First-principles data

According to r2SCAN+U, CuCdCr₄O₈ (#119) has a main component Vzz of the EFG tensor at Cu of -21.9 ×10²¹ V/m², a Cu quadrupolar asymmetry parameter ηQ of 0.00, an absolute value of the nuclear quadrupole coupling constant of copper of 116 MHz, a highest-frequency Cu NQR line of 58.2 MHz, a main component Vzz of the EFG tensor at Cd of 4.21 ×10²¹ V/m² and a Cd quadrupolar asymmetry parameter ηQ of 0.00.
At the r2SCAN+rVV10 level, Rb₄Pu₃HfSe₈ (#166) shows a main component Vzz of the EFG tensor at Hf of -0.76 ×10²¹ V/m², a Hf quadrupolar asymmetry parameter ηQ of 0.00, an absolute value of the nuclear quadrupole coupling constant of hafnium of 62.2 MHz and a highest-frequency Hf NQR line of 13.3 MHz.
At the r2SCAN level, RaCaGdBiO₆ (#15) shows a main component Vzz of the EFG tensor at Gd of -10.0 ×10²¹ V/m², a Gd quadrupolar asymmetry parameter ηQ of 0.19, an absolute value of the nuclear quadrupole coupling constant of gadolinium of 307 MHz, a highest-frequency Gd NQR line of 155 MHz, a main component Vzz of the EFG tensor at Bi of -10.8 ×10²¹ V/m² and a Bi quadrupolar asymmetry parameter ηQ of 0.15.
At the r2SCAN+rVV10 level, Ag6BiBr12 (R-3) shows a main component Vzz of the EFG tensor at Ag of 3.44 ×10²¹ V/m², an Ag quadrupolar asymmetry parameter ηQ of 0.63, a main component Vzz of the EFG tensor at Bi of 3.15 ×10²¹ V/m², a Bi quadrupolar asymmetry parameter ηQ of 0.00, an absolute value of the nuclear quadrupole coupling constant of bismuth of 32.1 MHz and a highest-frequency Bi NQR line of 5.36 MHz.
According to r2SCAN, Ag3B6O10I (Pnma) has a main component Vzz of the EFG tensor at I of 44.5 ×10²¹ V/m², an I quadrupolar asymmetry parameter ηQ of 0.15, an absolute value of the nuclear quadrupole coupling constant of iodine of 740 MHz and a highest-frequency I NQR line of 221 MHz.
At the r2SCAN level, Ca₂MgZn₃Ga₄ (#115) shows a main component Vzz of the EFG tensor at Ca of 1.29 ×10²¹ V/m², a Ca quadrupolar asymmetry parameter ηQ of 0.45, an absolute value of the nuclear quadrupole coupling constant of calcium of 1.28 MHz, a highest-frequency Ca NQR line of 0.268 MHz, a main component Vzz of the EFG tensor at Mg of -0.64 ×10²¹ V/m² and a Mg quadrupolar asymmetry parameter ηQ of 0.00.
According to r2SCAN, NaScSi2O6 (C2/c) has a main component Vzz of the EFG tensor at Na of 1.38 ×10²¹ V/m², a Na quadrupolar asymmetry parameter ηQ of 0.45, an absolute value of the nuclear quadrupole coupling constant of sodium of 3.46 MHz, a highest-frequency Na NQR line of 1.79 MHz, a main component Vzz of the EFG tensor at Sc of 1.03 ×10²¹ V/m² and a Sc quadrupolar asymmetry parameter ηQ of 0.33.
According to r2SCAN+U, K2CuPu3O12 (P-1) has a main component Vzz of the EFG tensor at K of -1.56 ×10²¹ V/m², a K quadrupolar asymmetry parameter ηQ of 0.73, an absolute value of the nuclear quadrupole coupling constant of potassium of 2.28 MHz, a highest-frequency K NQR line of 1.24 MHz, a main component Vzz of the EFG tensor at Cu of -9.82 ×10²¹ V/m² and a Cu quadrupolar asymmetry parameter ηQ of 0.21.
According to r2SCAN, K₃TmSc₂S₆ (#12) has a main component Vzz of the EFG tensor at Sc of 0.50 ×10²¹ V/m², a Sc quadrupolar asymmetry parameter ηQ of 0.02, an absolute value of the nuclear quadrupole coupling constant of scandium of 2.68 MHz and a highest-frequency Sc NQR line of 0.574 MHz.
According to r2SCAN+rVV10, BaAg2GeSe2S2 (C2) has a main component Vzz of the EFG tensor at S of 12.6 ×10²¹ V/m², a S quadrupolar asymmetry parameter ηQ of 0.68, an absolute value of the nuclear quadrupole coupling constant of sulfur of 21.2 MHz and a highest-frequency S NQR line of 11.4 MHz.
At the r2SCAN+rVV10 level, C₂₀H₁₈F₄N₂NiO₆ (#2) shows a main component Vzz of the EFG tensor at N of -6.79 ×10²¹ V/m², a N quadrupolar asymmetry parameter ηQ of 0.23, an absolute value of the nuclear quadrupole coupling constant of nitrogen of 3.35 MHz, a highest-frequency N NQR line of 2.71 MHz, a main component Vzz of the EFG tensor at Ni of -3.03 ×10²¹ V/m² and a Ni quadrupolar asymmetry parameter ηQ of 0.23.
At the r2SCAN level, Ca₃Cu₂Ge₄ (#12) shows a main component Vzz of the EFG tensor at Cu of 4.69 ×10²¹ V/m², a Cu quadrupolar asymmetry parameter ηQ of 0.12, an absolute value of the nuclear quadrupole coupling constant of copper of 24.9 MHz and a highest-frequency Cu NQR line of 12.5 MHz.
At the r2SCAN+rVV10 level, Rb2CeAg2S4 (C2/m) shows a main component Vzz of the EFG tensor at Rb of -2.71 ×10²¹ V/m², a Rb quadrupolar asymmetry parameter ηQ of 0.06, an absolute value of the nuclear quadrupole coupling constant of rubidium of 8.75 MHz, a highest-frequency Rb NQR line of 4.38 MHz, a main component Vzz of the EFG tensor at Ag of 1.49 ×10²¹ V/m² and an Ag quadrupolar asymmetry parameter ηQ of 0.84.
At the r2SCAN+rVV10 level, C4H8CuF2N2O2 (P21/c) shows a main component Vzz of the EFG tensor at F of 7.49 ×10²¹ V/m² and a F quadrupolar asymmetry parameter ηQ of 0.63.
At the r2SCAN level, TlSc(CO₃)₂ (#15) shows a main component Vzz of the EFG tensor at C of 2.83 ×10²¹ V/m² and a C quadrupolar asymmetry parameter ηQ of 0.09.
According to r2SCAN, Sc₆Ag₂CO (#225) has a main component Vzz of the EFG tensor at O of 0.00 ×10²¹ V/m².